Calculated properties

According to HSE06, CoPtF$_6$ (space group R$\bar{3}$, No. 148) has a net spin moment of 0.38 μB per atom. At the N12 level, a (100) slab of PtNi$_2$ (space group C2/m, No. 12) (slab thickness = 11.6 Å) shows a net spin moment of 0.56 μB per atom. According to HISS, a (11$\bar{2}$0) slab of Y$_2$Ni$_2$Se (space group R$\bar{3}$m, No. 166) (slab thickness = 7.8 Å) has a net spin moment of 0.17 μB per atom. At the r2SCAN level, Hf$_5$Cr$_3$Zn$_4$N$_4$ (space group Cm, No. 8) shows a net spin moment of 0.46 μB per atom. At the r2SCAN level, a (110) slab of Mn$_5$Fe$_2$Ni$_3$ (space group P4/mmm, No. 123) (slab thickness = 8.0 Å) shows a net spin moment of 2.69 μB per atom. According to rMS-RPBEl, FeZn$_2$ (space group I4/mmm, No. 139) has a net spin moment of 0.82 μB per atom. At the r²SCAN+rVV10 level, the (100) surface of CaNi2O5 (space group Pmmn) (3.6 Å film) shows a net spin moment of 0.25 μB per atom. At the AM05+SOC level, FeCo$_2$SiGe (space group Pmma, No. 51) shows a net spin moment of 0.46 μB per atom. At the r2SCAN level, a (110) surface slab of Nb$_8$Mo (~14 Å thick, outermost Nb replaced by Ti) shows a net spin moment of 0.49 μB per atom. According to PBEsol, the (110) surface of MnCo3Al4 (space group P4/mmm) (6.0 Å film) has a net spin moment of 0.39 μB per atom. According to PBEsol, Y$_2$MnSeS$_3$ (space group R$\bar{3}$m, No. 166) has a net spin moment of 0.71 μB per atom. According to HSE06, NiC$_4$N$_2$H$_8$O$_4$ (space group C2/m, No. 12) has a net spin moment of 0.11 μB per atom. According to PBEsol, Ti$_2$WCo$_3$AlGe$_2$ (space group Pm, No. 6) has a net spin moment of 0.05 μB per atom. At the rev-vdW-DF2 level, Li$_2$RuBr$_6$ (space group R$\bar{3}$, No. 148) shows a net spin moment of 0.22 μB per atom. According to LDA, USn$_3$ (space group Pm$\bar{3}$m, No. 221) (remark: not the ground state; doubtful) has a net spin moment of 0.15 μB per atom. At the PBEsol+SOC level, a (10-10) film of CoSn (about 10 Å thick, with Si for the outermost Sn) shows a net spin moment of 0.12 μB per atom. At the PBEsol level, a (001) surface slab of Sr$_3$Rh$_4$Zn$_2$ (approximately 8 Å thick, indexed in the ordered unit cell, with Ir on the outermost Rh sites) shows a net spin moment of 0.13 μB per atom. At the PBEsol level, Ti$_3$RhCo$_8$ (space group P2/m, No. 10) (remark: doubtful: two programs disagree under PBEsol) shows a net spin moment of 0.14 μB per atom. According to r2SCAN, a (100) slab of GdTe$_2$ (space group P4/nmm, No. 129) (slab thickness = 11.0 Å) has a net spin moment of 2.29 μB per atom. According to r2SCAN, a (110) slab of Ti$_2$V$_2$Mn (space group I4/mmm, No. 139) (slab thickness = 6.4 Å) (remark: doubtful) has a net spin moment of 0.42 μB per atom. At the HSE06 level, Cr$_3$TeSe$_8$ (space group P$\bar{3}$m1, No. 164) shows a net spin moment of 0.57 μB per atom. According to LDA, a (100) slab of MnCoZn$_2$ (space group I4/mmm, No. 139) (slab thickness = 5.5 Å) has a net spin moment of 1.14 μB per atom. At the PBEsol level, a (0001) film of Gd2O3 (about 12 Å thick, with S for the outermost O) shows a net spin moment of 2.80 μB per atom. At the r²SCAN+rVV10 level, a (010) slab of NaMn$_3$O$_6$ (space group C2/m, No. 12) (slab thickness = 8.4 Å) shows a net spin moment of 1.00 μB per atom. At the PBEsol level, a (110) film of Ti4CuZn (about 10 Å thick, with Ni for the outermost Cu) shows a net spin moment of 0.19 μB per atom. At the N12 level, Co$_5$NiPt$_2$ (space group Amm2, No. 38) shows a net spin moment of 1.21 μB per atom. According to BEEF-vdW, MnCu2Ni (space group P4/mmm) has a net spin moment of 1.17 μB per atom. At the PBEsol level, the (11-20) surface of Ti2FeCoSb2 (space group R3m) (4.1 Å film) (remark: doubtful: the smearing may have much effect on the result) shows a net spin moment of 0.16 μB per atom. According to HSE06, a (11$\bar{2}$0) slab of GdGa$_2$ (space group P6/mmm, No. 191) (slab thickness = 6.3 Å) has a net spin moment of 2.53 μB per atom. According to r²SCAN+rVV10, V$_3$Ru$_2$Fe$_2$ (space group R$\bar{3}$m, No. 166) (remark: doubtful) has a net spin moment of 0.48 μB per atom. At the PBEsol level, a (100) slab of CrP (space group I4$_1$md, No. 109) (slab thickness = 10.5 Å) (remark: doubtful) shows a net spin moment of 0.09 μB per atom. At the HSE06 level, the (001) surface of Mn6Co5Ni (space group Immm) (18.0 Å film) shows a net spin moment of 2.57 μB per atom.